Calculated properties

Q: What does DFT-HSE06 give for interstitial C near the interface of SiO2 on 4H-SiC(1-100) (2.4 Å into the 4H-SiC from interface 1, bonded to 1 C + 2 Si at charge +2, bonded to 1 C + 3 Si at charge -2) (remark: one site in one model; the defect moves or rebonds away from this site; its depth differs with its charge; this method missed its lab check)?
A: The transition level above valence band of amorphous SiO2 (0/-1) is 4.66 eV and the transition level below conduction band of amorphous SiO2 (0/-1) is 2.82 eV.